{"formula": "Sn3TeSe8", "sg": "R-3m", "case": "Sn vacancy", "xc": "r²SCAN+rVV10 with HSE06 band edges", "remark": "further charges may be stable", "(0/+2) thermodynamic transition level above the valence band edge [eV]": 0.16, "(0/+2) thermodynamic transition level below the conduction band edge [eV]": 0.14}
{"formula": "CuGaTeS", "sg": "Cc", "case": "N_{S} center, in the growth environment that most promotes this defect", "xc": "r²SCAN with HSE06 band edges", "formation energy with the Fermi level at midgap [eV]": 1.67}
{"formula": "LaBiO4", "sg": "C2/c", "case": "Sn_{Bi} center", "xc": "r²SCAN with HSE06 band edges", "remark": "further charges may be stable", "(0/+3) thermodynamic transition level above the valence band edge [eV]": 1.00, "(0/+3) thermodynamic transition level below the conduction band edge [eV]": 1.45, "(-1/0) thermodynamic transition level above the valence band edge [eV]": 1.17, "(-1/0) thermodynamic transition level below the conduction band edge [eV]": 1.29}
{"formula": "RaOs2F12", "sg": "P-1", "xc": "HSE06 hybrid DFT", "computed single-layer band gap [eV]": 3.77}
{"formula": "ordered Ga0.75Al0.25N", "sg": "Pm", "xc": "r2SCAN meta-GGA", "E_form [eV atom⁻¹]": -0.89}
{"formula": "1T-SnSe2", "sg": "P-3m1", "case": "Ni_{Sn} center, in the growth environment that most promotes this defect", "xc": "r²SCAN+rVV10 with HSE06 band edges", "formation energy at the VBM for charge state +2 [eV]": 0.24, "formation energy at the VBM for charge state +1 [eV]": 0.40, "formation energy at the VBM for charge state 0 [eV]": 0.61, "formation energy at the VBM for charge state -1 [eV]": 1.77}
{"formula": "Ti3SiN4(111) surface", "sg": "Pm-3m", "case": "terminated by 4 N, with Ti3Si beneath", "xc": "r2SCAN meta-GGA", "E_vac − EF [eV]": 4.83}
{"formula": "ScNiP(210) surface", "sg": "Pnma", "case": "P-terminated, with Sc beneath", "xc": "r2SCAN meta-GGA", "mean in-plane tensile surface stress [N/m]": 1.3}